Simulation summary

PBE+D3(BJ) gives a neutral interstitial O atom in 2H-tungsten diselenide (24-atom cell, W-rich) a formation energy of -0.1 eV.
PBE+D3(BJ) predicts that a neutral missing S atom in ordered GaSe0.75S0.25 (P3m1, #156) (32-atom cell, from the pure elements) has a formation energy of 3.3 eV.
GGA-PBE predicts that a neutral native Si interstitial in ordered Si0.125Ge0.875 (Cmm2, #35) (under -1% of biaxial strain in the (110) plane, 32-atom cell, Si-rich) (remark: doubtful: it includes the strain energy of another functional's geometry) has a formation energy of 4.0 eV.
WC predicts that a neutral missing O atom (site 2 of 2) in zinc antimonate (ZnSb2O6) (P4_2/mnm, #136) (36-atom cell, from the pure elements) (remark: doubtful: it includes the strain energy of another functional's geometry) has a formation energy of 2.9 eV.
r²SCAN+D3(BJ) predicts that a neutral interstitial H atom in GaAlO3 (R32, #155) (40-atom cell, from the pure elements) has a formation energy of 4.1 eV.
LDA gives a neutral missing C atom in VBC (P-6m2, #187) (36-atom cell, from the pure elements) a formation energy of -0.5 eV.
PET-OMAD-S (machine-learned potential) gives a neutral Cu interstitial in TaSi3C2Ge2 (Pm) (32-atom cell, from the pure elements) a formation energy of 0.2 eV.
GGA-PBEsol gives a neutral missing Ru atom in RuCo3Si4 (R3, #146) (32-atom cell, from the pure elements) a formation energy of 1.5 eV.
r²SCAN gives a neutral native O interstitial in Si2GeO6 (C2, #5) (36-atom cell, from the pure elements) (remark: doubtful: it includes the strain energy of another functional's geometry) a formation energy of 1.9 eV.
LAK predicts that a neutral missing Na atom in sodium antimonite (NaSbO2) (C2/c, #15) (32-atom cell, from the pure elements) (remark: doubtful: it includes the strain energy of another functional's geometry) has a formation energy of 3.4 eV.
GGA-PBEsol gives a neutral Si-on-Ti antisite defect (site 1 of 2) in ordered Zr0.25Ti0.75Si2 (Cm, #8) (24-atom cell, from the pure elements) a formation energy of 4.3 eV.
r²SCAN predicts that a neutral missing Zr atom in ordered Zr0.25Ti0.75O2 (Cmmm, #65) (48-atom cell, from the pure elements) (remark: doubtful) has a formation energy of 16.8 eV.
PET-OMat-S (machine-learned potential) predicts that a neutral missing Al atom (next to 1 As and 3 Bi) in GaAl3As3Bi (R3m, #160) (32-atom cell, from the pure elements) has a formation energy of 0.6 eV.
PET-OMat-S (machine-learned potential) predicts that a neutral Ta interstitial in Na2TaNbO6 (R3) (40-atom cell, from the pure elements) has a formation energy of 2.5 eV.
PBE+D3(BJ) predicts that a neutral Ga vacancy in GaVTe4 (P2/m) (24-atom cell, from the pure elements) has a formation energy of 0.9 eV.
revTPSS predicts that a neutral missing N atom (site 2 of 6) in Sc2InAl3N6 (Amm2, #38) (24-atom cell, from the pure elements) (remark: doubtful: it includes the strain energy of another functional's geometry) has a formation energy of 2.4 eV.
GGA-PBEsol predicts that a neutral missing Ni atom in CoNi2Si6 (Immm, #71) (36-atom cell, from the pure elements) has a formation energy of 2.7 eV.
GGA-PBEsol gives a neutral native P interstitial in GaBPAs (R3m, #160) (28-atom cell, from the pure elements) a formation energy of 1.1 eV.
optB88-vdW predicts that a neutral interstitial Li atom in ordered Hf0.75Zr0.25O2 (I-42m, #121) (24-atom cell, from the pure elements) (remark: doubtful: it includes the strain energy of another functional's geometry) has a formation energy of 2.1 eV.
AM05 predicts that a neutral missing La atom in LaNiBN (P4/nmm, #129) (32-atom cell, from the pure elements) (remark: doubtful: it includes the strain energy of another functional's geometry) has a formation energy of 4.6 eV.
SevenNet-0+D3(BJ) (machine-learned potential) gives a neutral Se-on-Te antisite defect (site 1 of 2) in a sheet of Al8Te4SeS3 (32-atom cell, from the pure elements) a formation energy of -1.3 eV.
GGA-PBEsol gives a neutral missing Sn atom (site 2 of 2) in tin carbide (SnC) (P6_3mc, #186) (32-atom cell, C-rich) a formation energy of 7.7 eV.
GGA-PBE gives a neutral missing C atom (site 2 of 3) in ordered Si1.5Ge0.5C (Pmm2, #25) (24-atom cell, from the pure elements) a formation energy of 2.2 eV.
PET-MAD-S 1.6+D3(BJ) (machine-learned potential) gives a neutral missing Se atom (site 2 of 3) in bismuth selenide (Bi2Se3) (Pnma, #62) (40-atom cell, Bi-rich) a formation energy of 1.0 eV.